{"compound": "β-silicon nitride", "space_group": "P63/m, No. 176", "system": "Ta_i, charge 0, spin 1/2, about S6 symmetry, nucleus: Si with 4 N at 1.73 to 1.74 Å, 5.36 Å from the atom with the most spin, mean of 6 alike", "method": "DFT-HSE06", "remark": "the isotropic part lacks core polarization", "²⁹Si Fermi contact term [MHz]": -0.46, "b(²⁹Si) (A∥ = a + 2b) [MHz]": -0.09}
{"compound": "diamond cubic silicon", "space_group": "Fd-3m, No. 227", "system": "(Pt_Si + H_i) complex, charge 0, spin 1/2, about Cs symmetry, nucleus: Si with 4 Si at 2.35 to 2.36 Å, 3.95 Å from the atom with the most spin, mean of 2 alike", "method": "PBEsol on HSE06 geometries", "remark": "the isotropic part lacks core polarization", "²⁹Si Fermi contact term [MHz]": -13.8, "b(²⁹Si) (A∥ = a + 2b) [MHz]": -2.87}
{"compound": "α-quartz silica", "system": "(C_Si + Sn_Si) complex, charge +1, spin 1/2, about C1 symmetry, nucleus: Si with 4 O at 1.60 to 1.67 Å, 1.67 Å from the atom with the most spin", "method": "PBEsol on HSE06 geometries", "remark": "the isotropic part lacks core polarization", "²⁹Si Fermi contact term [MHz]": 38.4, "b(²⁹Si) (A∥ = a + 2b) [MHz]": -0.90}
{"compound": "4H-silicon carbide", "system": "(H_i + N_i) complex, 4H polytype, charge +1, spin 1/2, about Cs symmetry, nucleus: Si with 1 N at 1.77 Å and 3 C at 1.82 to 1.88 Å, 1.77 Å from the atom with the most spin", "method": "r2SCAN on HSE06 geometries", "remark": "the isotropic part lacks core polarization", "²⁹Si Fermi contact term [MHz]": 13.5, "b(²⁹Si) (A∥ = a + 2b) [MHz]": -0.23}